crystal & symmetry & case & functional & remark & result \\
\hline
oxygen vacancy (V_O) close to the interface between amorphous Al2O3 and amorphous In3GaZn2O8 & - & a-In3GaZn2O8 side, 1.1 Å from interface 1, local coordination 1 Ga + 1 In + 1 Zn, Fermi level at the valence band maximum of a-In3GaZn2O8, O2 molecule reference & DFT (r2SCAN) & one site in one model; a lower structure may be missing; not checked against measurements & formation energy (charge +2) -0.31 eV \\
the aqueous half-reaction [Mn(NH3)3(H2O)3]³⁺ + e⁻ ⇌ [Mn(NH3)3(H2O)3]²⁺ & - & - & r2SCAN-D4/SMD//B3LYP-D4 with 12 explicit outer waters & the method's mean absolute error on like measurements is 0.30 V & standard reduction potential vs SHE 0.69 V \\
single gas-phase pair of neutral H and Xe atoms & - & state: lowest found, energy reference: free atoms & scalar-relativistic MP2 & not checked against measurements & interaction energy (2 Å apart) 0.710 eV; interaction energy (2.2 Å apart) 0.417 eV; interaction energy (2.4 Å apart) 0.238 eV; interaction energy (2.6 Å apart) 0.129 eV; interaction energy (2.8 Å apart) 0.065 eV \\
hcp Co & P63/mmc & vanadium at a substitutional site & DFT (PBEsol) & - & local moment on the solute -1.0 μB; change in the total moment from the defect -5.4 μB \\
gas-phase reaction MoHF4⁻ → MoF4⁻ + H & - & - & ωB97M-V//ωB97X-D3(BJ) & not checked against measurements & dissociation energy at 0 K 2.50 eV \\
amorphous InGaZnO4 quenched at 3 K/ps & - & O atom (bonded to 3 In and 1 Zn; 3.69 Å from the defect) at interstitial H (charge -1; as H on metal; nearest metals Zn at 1.8 Å, In at 2.0 Å, Zn at 2.1 Å, Ga at 3.1 Å and Ga at 3.4 Å) & DFT (r2SCAN) & not checked against measurements; a learned potential made the glass; usually not the lowest form at this charge; includes a lasting rearrangement of the glass; without the cell's charged background, about 0.2 eV higher per unit of positive charge; with the core hole its sign may differ & initial-state O 1s binding-energy shift (relative to its element's mean in the defect-free film) 0.30 eV; initial-state O 1s binding-energy shift (relative to the same atom without the defect) -0.14 eV \\
[SbF5(OH)]⁻ in aqueous solution & - & octahedral, S = 0 & B3LYP-D4/C-PCM with no outer waters & - & highest harmonic wavenumber 3744 cm-1 \\
gaseous NiClBr & - & name: bromochloronickel & ωB97M-V without VV10//ωB97X-D3(BJ) & not checked against measurements & mean static electronic polarizability 9.57 Å³ \\
conversion of the ring species cyclo[C(CH3)CH2CH2CH2CH2]* to cyclo[C(CH3)CH2CH2CH2CH]* with release of H* onto Ir(211) & - & - & r2SCAN+rVV10//rev-vdW-DF2 & the same calculation in rev-vdW-DF2 missed its lab check & activation barrier from the adsorbed reactant 0.00 eV \\
V_O + N near the interface of a-SiO2 on a-InGaZnO4 (model 2) & - & 0.5 Å from interface 1 on the amorphous InGaZnO4 side & hybrid DFT (HSE06) & one site in one model & net spin moment (charge state -1) 0.00 μB; length of the N atom's shortest bond, to Si (charge state -1) 1.711 Å; intrinsic atomic orbital (IAO) charge of the N atom (charge state -1) -1.36 e \\
(111) twin in MnP-type NiSi & - & - & RPBE & not checked against measurements; the cut leaves faces that lie above the crystal's plain ones & work of separation 2.44 J/m² \\
amorphous HfO2 with 6.7 OH per 100 Å² of surface & - & reaction GeH4 → GeH3* + H* (with the H going to the surface's O), surface cell area 1.19 nm² & rev-vdW-DF2//r2SCAN+rVV10 & not checked against measurements; one patch of a glass that a learned potential made; other bonds change too & reaction energy (from the separated reactants to the adsorbed products) 0.40 eV \\
regular In–O bond near the a-Al2O3/bixbyite In2O3(001) interface & - & 0.6 Å into the bixbyite In2O3 from interface 2, total charge 0, reaction: In-O + H2O → In-OH + H-O & RPBE & one path at one site in one model; the reactants have a lower arrangement; not checked against measurements & energy of the initial state relative to the neutral site alone and H2O in the gas 1.62 eV \\
amorphous SiO2 with 4.1 OH per 100 Å² of surface & - & reaction Ru(chd)(CO)3 → Ru(chd)(CO)2* + CO (Ru(chd)(CO)3 = tricarbonyl(1,3-cyclohexadiene)ruthenium) at a full inhibitor layer of (dimethylamino)trimethylsilane (bound by SiMe3(NMe2) + H* → SiC3H9* + C2H7N; 2.8 per nm²), in-plane cell area 1.45 nm², pressure of the gas 10 Pa & transition-state theory on optB88-vdW//r2SCAN+rVV10 & not checked against measurements; a product has no bond to the surface, and might desorb; from a constrained structure, not a true saddle; one patch of a glass that a learned potential made; the slab has a lower form; with estimated vibrations & log10 of the net rate per site in s⁻¹, ignoring competing reactions (150 °C) -16.3; log10 of the net rate per site in s⁻¹, ignoring competing reactions (250 °C) -13.2; log10 of the net rate per site in s⁻¹, ignoring competing reactions (350 °C) -11.1 \\
In2O3 in the amorphous state & - & O atom (neighbours In at 2.09 Å (which has 6 O), In at 2.15 Å (5 O), In at 2.17 Å (5 O), In at 2.22 Å (6 O)), quenched structure 4, no defects, broadening of 1 eV, energy axis shifted so the ZnO peak matches experiment & r2SCAN with half a core hole & not checked against measurements; a learned potential made the glass & peak cross-section of the O K-edge absorption (1st of 4 peaks) 0.79 Mb; peak cross-section of the O K-edge absorption (2nd of 4 peaks) 0.84 Mb; peak cross-section of the O K-edge absorption (3rd of 4 peaks) 1.06 Mb; peak cross-section of the O K-edge absorption (4th of 4 peaks) 0.84 Mb \\
first intermediate in the aqueous oxidation of the Ge-Si bond of Ge(GeH3)2(OH)-SiH3 (a cluster model of SiGe) by HO2⁻ & - & 3 further explicit waters, etchant at 1 mol/L, multistep oxidation; at this point: with the bond whole & B3LYP-D4/C-PCM & - & Ge-Si distance (bond to the leaving group) 2.412 Å \\
K on free-standing graphene with an O_4 divacancy (O substituting rim carbons) & - & at its adsorption site & r2SCAN+rVV10 & - & Bader charge of K 0.92 e; shortest K-O distance 2.63 Å \\
La-for-Ta substitution in amorphous Ta4N5 & - & unweighted average over sites & DFT (r2SCAN) & a learned potential made the glass & Bader charge of La 1.70 e; Bader volume of La 18.1 Å³; magnetic moment of La 0.0 μB; distance from La to its nearest atom 2.33 Å \\
oxygen-vacancy–sulfur complex near the interface of an amorphous Al2O3 film on amorphous InGaZnO4 & - & 0.2 Å from interface 1 on the amorphous InGaZnO4 side & HISS & one site in one model; a lower structure may be missing; includes a wider rearrangement of the stack; not checked against measurements & binding energy (positive if bound) relative to a free S atom (Fermi level at the VBM of amorphous InGaZnO4) 7.52 eV; binding energy (positive if bound) relative to a free S atom (Fermi level at mid-gap of amorphous InGaZnO4) 3.96 eV \\
wurtzite AlN with B on 16.7% of the cation sites, with the dopants filling whole columns along c & - & stress-free, Al40B8N48 cell, uniform polarization reversal through the layered hexagonal structure & DFT (r2SCAN) & not checked against measurements & switching barrier 397.3 meV per formula unit; energy of the reversed state relative to the start, with the dopants left in place 0.0 meV per formula unit \\
N-doped Pca2₁ HfO2 with N substituting on 6.25% of the anion sublattice and compensating O vacancies on 3.12% of O sites & - & Pbcm-mediated uniform switching, O displaced through the metal planes, Hf32O58N4 supercell, no external stress & r2SCAN+rVV10 & - & mean travel of the anions relative to the cations 0.784 Å; effective charge of an anion over its travel -2.10 e \\
a single Cu adatom at an A step (with a square microfacet), with Bi in every second site of its edge, of Cu(111) & - & - & transition-state theory on r2SCAN+rVV10 & this method missed its lab check on barriers; the adatom is metastable, as it's lower once it enters or rearranges the surface; the added element's arrangement is assumed; only a scale, as the barrier is under 3 kT & rate per path of hopping on the terrace (100 °C) 1.6e+11 s⁻¹; rate per path of hopping on the terrace (250 °C) 3.3e+11 s⁻¹; rate per path of hopping on the terrace (400 °C) 4.9e+11 s⁻¹ \\
a-InZnO (In:Zn = 2:1) & - & In atom (bonded to 6 O at 2.12 to 2.39 Å), defect-free, melt-quenched sample 1 & LAK on r2SCAN geometries & such values missed their lab check, which had only other elements; a learned potential made the glass & quadrupole coupling C_Q of ¹¹⁵In -165 MHz \\
clean Mo(110) surface & - & reaction MoCl5 → MoCl4* + Cl* at a full inhibitor layer of 3-hexyne (bound by hexyne → C6H9* + ½ H2; 3.3 per nm²), in-plane cell area 1.54 nm², pressure of the gas 10 Pa & transition-state theory on r2SCAN+rVV10 & not checked against measurements; each molecule is taken to wait as the bound ion; from a constrained structure, not a true saddle; the adsorbed precursor is ionized, so this holds only at about one per cell; the top may be a constrained point on the way into the layer; with estimated vibrations & Arrhenius activation energy of the reaction from the adsorbed state (400 °C) 0.50 eV; log10 of the prefactor of the reaction from the adsorbed state in s⁻¹ (400 °C) 12.2; log10 of the rate constant of the reaction from the adsorbed state in s⁻¹ (400 °C) 8.4; log10 of the forward rate per site in s⁻¹, ignoring the reverse reaction (400 °C) 4.1 \\